Calculated properties

With r2SCAN+rVV10, we obtain for a free-standing (011) film of 8 cation layers cut from monoclinic (P21/c) ZrO2 (with 5 H2O taken up on each face per 38 Å² cell) (remark: not checked against measurements) a mean cation q$_{Bader}$ (cation layer 1 from the surface, two-face average) of 2.71 e, a mean cation q$_{Bader}$ (cation layer 2 from the surface, two-face average) of 2.68 e, a mean cation q$_{Bader}$ (cation layer 3 from the surface, two-face average) of 2.68 e and a mean cation q$_{Bader}$ (cation layer 4 from the surface, two-face average) of 2.67 e.

Calculations on an m-Hf$_{0.5}$Zr$_{0.5}$O$_2$ (010) slab in vacuum (P21/c, 6 cation layers) (Hf and Zr in alternate planes, 1×2 cell, bare) with r2SCAN+rVV10 (remark: not checked against measurements) yield a mean cation q$_{Bader}$ (cation layer 1 from the surface, two-face average) of 2.62 e, a mean cation q$_{Bader}$ (cation layer 2 from the surface, two-face average) of 2.65 e and a mean cation q$_{Bader}$ (cation layer 3 from the surface, two-face average) of 2.66 e.